Simulation summary

Formula; Symmetry; Method; Remark; Formation energy [eV per atom]
SnSi3Ge4; I-42m, no. 121; PET-OMAD-S (machine-learned potential); -; 0.0
Li2TaNbO6; C2, no. 5; LDA; doubtful: it includes the strain energy of another functional's geometry; -3.0
TiVSi4; P2/c, no. 13; PBE; doubtful: it includes the strain energy of another functional's geometry; -0.5
La5Y3O8H8; P-4m2, no. 115; PBE; -; -2.2
TiMo5; P2/m; PBE; doubtful: it includes the strain energy of another functional's geometry; -0.1
Ca2Mg2CdCuS6; P31m, no. 157; PBE; -; -1.1
MgP2SnS6; C2; r2SCAN+rVV10; -; -0.7
Mg2GeO4; I-42d, no. 122; PBEsol; -; -2.4
Pb3SnSeTe3; P4/mmm, no. 123; r²SCAN; doubtful: it includes the strain energy of another functional's geometry; -0.5
Mn3VAl2B4; Cm, no. 8; LDA; doubtful: it includes the strain energy of another functional's geometry; -0.5
In3AlO6; Cm, no. 8; LDA; doubtful: it includes the strain energy of another functional's geometry; -2.1
Cd3F2Br3Cl; Fmm2, no. 42; PBE; -; -1.3
AuCd3; Pm-3m; PBEsol; -; -0.1
Mg4SnGeSi2N8; P1; PBEsol; -; -0.9
ZnCdSn2As2P2; P1; WC; doubtful: it includes the strain energy of another functional's geometry; -0.1
ZrPtSiGe; Pmm2, no. 25; MACE-MPA-0 (machine-learned potential); -; -0.6